Calculated properties

Compound & Symmetry & Case & Theory & Formation enthalpy [eV] \\
\hline
PtPdTe4 & P21/c & neutral Pd-on-Pt antisite, 24-atom cell, from the pure elements & PET-MAD-S 1.6 (machine-learned potential) & -0.16 \\